| compound | symmetry | case | functional | remark | result |
|---|---|---|---|---|---|
| Pt2Si | I4/mmm | interstitial O | PBEsol | not checked against measurements | relative formation energy of O (most stable site = 0) under extreme Pt-rich conditions, at which a native defect forms at no energy cost 0.34 eV |
| dissociation Ni(CH2CHCH2)2* → Ni(CH2CHCH2)(CH2CHCH)* + H* on the Ni-terminated δ-Ni2Si(100) surface (axis setting b < a < c) precovered with 22.9 Ni atoms per nm² | - | slab area 1.05 × 10⁻¹⁴ cm² per cell | harmonic transition-state theory on rev-vdW-DF2 | this method missed its lab check on clean surfaces' barriers; the program warned about an electronic state; may be too fast, as any rise to the separated fragments isn't counted | log10 of the reactive sticking probability at 300 °C 0.0 |
| 4H-SiC | - | As-B pair (As_Si–B_C), 4H polytype, charge +1, spin 1/2, on the quasi-cubic site of C and the quasi-cubic site of Si, about C1 symmetry, nucleus: B with 3 Si at 1.93 to 2.00 Å and 1 As at 1.94 Å, part of the defect and with the most spin | HSE06 | probably depends on the cell's size; in a test radical the isotropic part was over 25% off the all-electron value | isotropic hyperfine parameter a for ¹¹B 9.72 MHz; dipolar hyperfine coupling T of ¹¹B (A∥ = a_iso + 2T) 21.4 MHz |
| a-InGaZnO (In:Ga:Zn = 2:3:1) | - | In atom (bonded to 5 O; to 6 O without the defect; 2.86 Å from the defect) at an O vacancy with one H 2.9 Å away (charge -1; as H on metal; the missing O was bonded to 2 In and 2 Ga; the metals nearest to the vacant site are Zn at 0.9 Å, In at 2.2 Å, In at 2.4 Å, Ga at 2.6 Å and Zn at 3.4 Å) | HSE06 on r2SCAN geometries | such values missed their lab check, which had only other elements; a learned potential made the glass; metals trap two of the electrons, and in HSE06 such forms are almost never as stable as charge +1 | ¹¹⁵In C_Q -164 MHz |
| alpha-GaN | - | Al-Mg pair (Al_Ga–Mg_Ga), charge 0, spin 1/2, about C1 symmetry, nucleus: Ga with 4 N at 1.91 to 1.96 Å, 5.0 Å from the atom with the most spin | HSE06 | may not be the lowest state of this charge; not fully relaxed; the cell is far too small for this state; the isotropic part lacks core polarization | isotropic hyperfine parameter a(⁶⁹Ga) -29.4 MHz; axial hyperfine coupling constant b of ⁶⁹Ga (with A∥ = a + 2b) 1.63 MHz |
| loss of one H atom from adsorbed H2O2 to the Rh(111) surface, leaving OOH* and H*, at a CH2CHCH2 precoverage of 3.0 per nm² | - | slab area 1.01 × 10⁻¹⁴ cm² per cell | r2SCAN+rVV10//rev-vdW-DF2 | the same calculation in rev-vdW-DF2 missed its lab check on clean surfaces' barriers; the slab's lower magnetic state isn't used; a reactant or product has no intact minimum | activation energy (Ea) relative to the adsorbed reactant state 0.52 eV |
| V2AlC | P63/mmc | Ag migration by the interstitial mechanism | RPBE on r2SCAN geometries | not checked against measurements | Em in the (001) plane 0.24 eV; upper limit on the migration energy for diffusion in all three dimensions 7.42 eV; solution energy at the highest saddle point, relative to bulk Ag 4.00 eV |
| a-InGaZnO (In:Ga:Zn = 3:1:1) | - | O atom (bonded to 3 In; 3.35 Å from the defect) at an O vacancy holding two H (charge +2; as one H on metal and a hydroxyl; the missing O was bonded to 3 In and 1 Zn; nearest metals In at 2.1 Å, In at 2.2 Å, Zn at 2.7 Å, In at 2.7 Å and Zn at 2.9 Å) | HSE06 on r2SCAN geometries | such values missed their lab check; a learned potential made the glass | ¹⁷O C_Q 5.44 MHz |
| TMSCl on clean TaC(100) | - | not dissociated, surface concentration 0.78E14 cm-2 | vdW-DF2 | at best metastable, as a reacted form is lower in r2SCAN+rVV10 | shortest adsorbate–surface Cl–Ta distance 3.08 Å |
| beta-Ga2O3 | C2/m | Ga-site Sr (Sr_Ga), charge +1, spin 1, on the Ga site with 6 O at a mean 2.00 Å, about Cs symmetry, nucleus: Ga with 6 O at 1.92 to 2.07 Å, 3.24 Å from the atom with the most spin, mean of 2 alike | DD-PBE0 on HSE06 geometries | a lower, rearranged state exists | ⁶⁹Ga nuclear quadrupole coupling eQV_zz/h 9.66 MHz; Voronoi atomic spin population ρ -0.003 electrons |
| non-crystalline InGaZnO4 formed by cooling at 3 kelvin per picosecond | - | hydroxyl's O at interstitial H (charge -1; with two electrons trapped on metals) | r2SCAN ΔSCF | a learned potential made the glass; some sites may ionize in a larger cell; some sites aren't minima in HSE06; most sites include a lasting rearrangement of the glass; most sites are probably less stable than at charge +1 | 1-standard-deviation spread of the O 1s XPS chemical shift over 33 sites 0.55 eV |
| hydroxylated (001) surface of anatase TiO2 with 4.7 terminal OH groups per nm² | - | O atom (in C11H18OTi; bonded to C and Ti) of the adsorbed product of the step O-H* + O-Ti(C5Me5)(OMe)2* → (O)2Ti(C5Me5)(OMe)* + MeOH (earlier: Ti(C5Me5)(OMe)3 binds at O-H and loses OMe as MeOH), at a coverage of 0.78/nm² | PBEsol ΔSCF on r2SCAN+rVV10 geometries | its lab check passed, but had no case like this; the real surface's full reconstruction is left out; the product may have lower forms | O 1s binding energy (referenced to the vacuum level of the adsorbate-free surface, calibrated to one measured line) 536.94 eV; O 1s binding energy shift relative to the substrate peak 1.25 eV |
| a Si vacancy near the interface of HfSiO4 on Si(001) | - | 8.6 Å into the Si from interface 1, the upper (001) face of Si against HfSiO4, at a site bonded to 4 Si | r2SCAN | one site in one model; the defect moves or rebonds away from this site; not converged with the cell's size; the same calculation in HSE06 missed its lab check | 0/-1 CTL with respect to the VBM of Si 0.40 eV |
| layered hexagonal (held flat) AlN with Be on 12.5% of the cation sites and Ti on 12.5% of the cation sites | - | stress-free, one quasi-random Al36Be6Ti6N48 cell | r2SCAN+rVV10 | - | ECN of N 4.5; average bond length of N 1.930 Å |
| diamond-cubic Ge | Fd-3m | C-S pair (C_Ge–S_Ge), at the measured lattice, charge +1, spin 1/2, about C3v symmetry, nucleus: S with 3 Ge at 2.40 Å, part of the defect, 3.29 Å from the atom with the most spin | DD-PBE0 on HSE06 geometries | - | ³³S nuclear quadrupole coupling constant 24.3 MHz; Voronoi atomic spin population ρ 0.018 electrons |
| substitutional Mo on Ti sites at the (131) twin boundary in C54 TiSi2 | - | 1.37 solute atoms per nm², with a the shortest axis and c the longest | r2SCAN + Landauer transport | this method missed its lab check on pure metals' clean boundaries; the solute hardly binds there; the solute's site lies off the boundary plane; may not be converged | impurity-induced excess boundary resistance (resistance × area) 0.32 fΩ m²; Sharvin-corrected specific resistance 2.26 fΩ m²; mean electron reflectivity 58.5 %; conductance per area from the Landauer formula 0.2587 ×10¹⁵ S/m² |